[r2SCAN meta-GGA] cubic TiN (Fm-3m, #225), in biaxial tension in (111), equal strains in the plane, free along its normal (remark: past the first instability in r2SCAN): strain energy at 10% biaxial strain = 294.1 meV atom⁻¹, strain energy at 12% biaxial strain = 407.7 meV atom⁻¹, strain energy at 14% biaxial strain = 533.5 meV atom⁻¹, strain energy at 16% biaxial strain = 668.1 meV atom⁻¹, strain energy at 18% biaxial strain = 807.5 meV atom⁻¹, strain energy at 19% biaxial strain = 876.9 meV atom⁻¹
[HSE06 hybrid DFT] w-AlN:In with In at 16.7% of cation sites, located in every other (0001) cation plane, stress-free, Al40In8N48 cell (remark: not checked against measurements): lattice constant a = 3.172 Å, cell length c = 5.107 Å